Computed values

| Crystal | System | Method | Remark | Result |
|---|---|---|---|---|
| gas-phase DEA channel SbCl₂(NiPr₂) + e⁻ → SbCl₂ + NiPr₂⁻ | - | PBE0-D3(BJ)//ωB97X-D3(BJ) | not checked against measurements | thermochemical onset at 0 K 1.67 eV |
| Cu_3 cluster on the clean m-WO₃(001) surface | unreacted on the surface | PBEsol | the same calculation in r2SCAN+rVV10 missed its lab check | energy change on going from the flat-lying to the heaped or upright form 0.57 eV |